DFT results

crystal  space group  case  theory  energy given off on taking up F2 [eV per molecule]  mass that the first step takes up as F2 [%]
Sc2TiN3  Immm  species: F2  r²SCAN  8.83  3.2